Simulation summary

the reaction BHF* → BF* + H* on Ir(100)
functional: harmonic transition-state theory on rev-vdW-DF2
remark: this method missed its lab check on barriers; the saddle is mainly another motion than the bond's breaking
log10 of the forward rate constant in s⁻¹ (200 °C): 12.2
log10 of the forward rate constant in s⁻¹ (300 °C): 12.2
log10 of the forward rate constant in s⁻¹ (400 °C): 12.2
log10 of the backward rate constant in s⁻¹ (300 °C, per site at unit coverages): -2.3

Al(C2H5)3* → Al(C2H5)2* + C2H5* over CoAl(110) terminated by Al and Co, Cl precoverage 4.4 nm⁻², 0.91 nm² surface supercell
functional: harmonic transition-state theory on optB88-vdW//rev-vdW-DF2
remark: the same calculation in rev-vdW-DF2 missed its lab check on clean surfaces' barriers; the layer rearranges into a higher form than its reference, and a lower one may exist; an adsorbed state may be short-lived; it may split as it lands; the saddle has no imaginary mode on a rigid slab; may be too fast, as any rise to the separated fragments isn't counted
log10 of the forward rate constant in s⁻¹ (200 °C): 10.0
log10 of the forward rate constant in s⁻¹ (300 °C): 10.3
log10 of the forward rate constant in s⁻¹ (400 °C): 10.6

the reaction CH3OH* → CH3* + OH* on Mo(321) precovered with 1.2 C6H6 per nm², 1.67 nm² cell
functional: harmonic transition-state theory on optB88-vdW//rev-vdW-DF2
remark: the same calculation in rev-vdW-DF2 missed its lab check on clean surfaces' barriers
log10 of the forward rate constant in s⁻¹ (200 °C): 6.8
log10 of the forward rate constant in s⁻¹ (300 °C): 8.1
log10 of the forward rate constant in s⁻¹ (400 °C): 9.0
log10 of the backward rate constant in s⁻¹ (300 °C, per site at unit coverages): -12.3

splitting of Ru(CH2CHCH2)2* into co-products Ru(CH2CHCH2)* and CH2CHCH2* on the (0001) face of ruthenium
functional: harmonic transition-state theory on RPBE//rev-vdW-DF2
remark: close to its periodic image, so may depend on the cell's size
log10 of the forward rate constant in s⁻¹ (200 °C): 8.8
log10 of the forward rate constant in s⁻¹ (300 °C): 9.6
log10 of the forward rate constant in s⁻¹ (400 °C): 10.1
log10 of the backward rate constant in s⁻¹ (300 °C, per site at unit coverages): 3.9

formation of AlH* and N(CH3)2* from AlH(N(CH3)2)* on the NiAl(100) surface terminated by Al atoms
functional: harmonic transition-state theory on rev-vdW-DF2
remark: this method missed its lab check on barriers
log10 of the forward rate constant in s⁻¹ (200 °C): 6.2
log10 of the forward rate constant in s⁻¹ (300 °C): 7.5
log10 of the forward rate constant in s⁻¹ (400 °C): 8.4
log10 of the backward rate constant in s⁻¹ (300 °C, per site at unit coverages): 4.4

CH3CH(CH3)OH* → CH3C(CH3)OH* + H* on Rh(111) with 2.5 nm⁻² of preadsorbed N,N'-dimethylacetamidinate, 1.57 nm² cell, Me-amd: N,N'-dimethylacetamidinate
functional: harmonic transition-state theory on r²SCAN+rVV10//rev-vdW-DF2
remark: the same calculation in rev-vdW-DF2 missed its lab check on clean surfaces' barriers; the slab's lower magnetic state isn't used; may be too fast, as any rise to the separated fragments isn't counted
log10 of the forward rate constant in s⁻¹ (200 °C): 3.7
log10 of the forward rate constant in s⁻¹ (300 °C): 5.3
log10 of the forward rate constant in s⁻¹ (400 °C): 6.4

CH3OH_ad → CH2OH_ad + H_ad on the (010) facet of ScSi terminated by both Sc and Si (axis lengths c < a < b)
functional: harmonic transition-state theory on r²SCAN+rVV10//rev-vdW-DF2
remark: the same calculation in rev-vdW-DF2 missed its lab check on barriers
log10 of the forward rate constant in s⁻¹ (200 °C): 0.9
log10 of the forward rate constant in s⁻¹ (300 °C): 2.8
log10 of the forward rate constant in s⁻¹ (400 °C): 4.2
log10 of the backward rate constant in s⁻¹ (300 °C, per site at unit coverages): 1.3
log10 of the reaction probability per collision from the gas (300 °C): -4.6

loss of the Cp ligand from surface-bound AlCpCl2, with AlCl2 and Cp both left adsorbed, on Al/Rh-terminated RhAl(110)
functional: harmonic transition-state theory on rev-vdW-DF2
remark: this method missed its lab check on barriers; an adsorbate's ring lies on the surface, and has nearly left its metal
log10 of the forward rate constant in s⁻¹ (200 °C): 9.9
log10 of the forward rate constant in s⁻¹ (300 °C): 10.5
log10 of the forward rate constant in s⁻¹ (400 °C): 10.9

reaction NiCp(NO)* → Ni(NO)* + (Cp)* on Si-terminated NiSi2(111) precovered with 15.6 Ni per nm², 1.15 nm² surface supercell
functional: harmonic transition-state theory on RPBE//rev-vdW-DF2
remark: the surface itself rearranges; may be too fast, as any rise to the separated fragments isn't counted
log10 of the forward rate constant in s⁻¹ (200 °C): 5.1
log10 of the forward rate constant in s⁻¹ (300 °C): 6.4
log10 of the forward rate constant in s⁻¹ (400 °C): 7.3
log10 of the reaction probability per collision from the gas (300 °C): -3.2

the reaction Mo(OH)Cl4* + H* → MoCl4* + H2O* on Mo/Si-terminated tetragonal MoSi2(110)
functional: harmonic transition-state theory on RPBE//rev-vdW-DF2
remark: the saddle is only one stage's, and another may be higher; DFT didn't follow the whole path
log10 of the forward rate constant in s⁻¹ (200 °C, per site at unit coverages): 1.7
log10 of the forward rate constant in s⁻¹ (300 °C, per site at unit coverages): 3.6
log10 of the forward rate constant in s⁻¹ (400 °C, per site at unit coverages): 5.0
log10 of the backward rate constant in s⁻¹ (300 °C, per site at unit coverages): 3.4

CH2CHCH2* → CH2CHCH* + H* on the Al-terminated Ni2Al3(10-11) surface
functional: harmonic transition-state theory on r²SCAN+rVV10//rev-vdW-DF2
remark: the same calculation in rev-vdW-DF2 missed its lab check on barriers
log10 of the forward rate constant in s⁻¹ (200 °C): 0.2
log10 of the forward rate constant in s⁻¹ (300 °C): 2.5
log10 of the forward rate constant in s⁻¹ (400 °C): 4.2
log10 of the backward rate constant in s⁻¹ (300 °C, per site at unit coverages): 2.1

the reaction Ta(CH3)3Cl2* → Ta(CH2)(CH3)2Cl2* + H* on Si-terminated TaSi2(10-12) precovered with 6.5 CH3 per nm², 1.53 nm² cell
functional: harmonic transition-state theory on r²SCAN+rVV10//rev-vdW-DF2
remark: the same calculation in rev-vdW-DF2 missed its lab check on clean surfaces' barriers; the surface itself rearranges; the layer rearranges into a higher form than its reference, and a lower one may exist; a lower path, on which other bonds change too, may exist; may be too fast, as any rise to the separated fragments isn't counted
log10 of the forward rate constant in s⁻¹ (200 °C): -9.5
log10 of the forward rate constant in s⁻¹ (300 °C): -6.4
log10 of the forward rate constant in s⁻¹ (400 °C): -4.3
log10 of the reaction probability per collision from the gas (300 °C, if the layer doesn't block it): -19.0